crystal, system, functional, remark, result
α-cristobalite SiO2(101) with 4.9 single silanols per nm², "N atom (in C4H14N3Sn; bonded to 2 C and Sn; one of 2 alike) of the adsorbed product of the step O-Sn(NMe2)3* + NH3 → O-Sn(NH2)(NMe2)2* + HNMe2 (earlier: Sn(NMe2)4 binds at O-H and loses NMe2 as HNMe2), coverage 0.61 per nm²", r²SCAN+rVV10, the product may have lower forms, bond length d(N-C) 1.46 angstrom; bond length d(N-Sn) 2.02 angstrom; height h above the top non-H atom of the adsorbate-free slab 2.7 angstrom
pristine α-Al2O3(0001), "N atom (bonded to 2 C and Zr, and to Al of the surface; one of 3 alike) of intact adsorbed Zr(NEtMe)4, coverage 0.73 × 10¹⁴ cm⁻²", r²SCAN+rVV10, -, bond length d(N-C) 1.49 angstrom; bond length d(N-Zr) 2.36 angstrom; adsorbate–substrate bond distance d(N–Al) 1.90 angstrom; height h above the top non-H atom of the adsorbate-free slab 2.2 angstrom
unpassivated silicon (100) in the p(2×2) tilted-dimer structure, "N atom (in C4H10N; bonded to 2 C, and to Si of the surface) of reacted SiH3(NEt2) (split into SiH3 (on Si) and C4H10N (on Si)), coverage 0.85 × 10¹⁴ cm⁻²", r²SCAN+rVV10, other products may be lower, bond length d(N-C) 1.46 angstrom; adsorbate–substrate bond distance d(N–Si) 1.72 angstrom; height h above the top non-H atom of the adsorbate-free slab 1.3 angstrom
hydroxylated monoclinic HfO2(001) surface (7.6 bridging OH/nm²), "N atom (in C6H17HfN2O; bonded to 2 C and Hf; one of 2 alike) of the adsorbed product of the step O-Hf(NEtMe)3* + H2O → O-Hf(NEtMe)2(OH)* + HNEtMe (earlier: Hf(NEtMe)4 binds at O-H and loses NEtMe as HNEtMe), coverage 0.95 × 10¹⁴ cm⁻²", r²SCAN+rVV10, the product may have lower forms, bond length d(N-C) 1.45 angstrom; bond length d(N-Hf) 2.07 angstrom; height h above the top non-H atom of the adsorbate-free slab 2.7 angstrom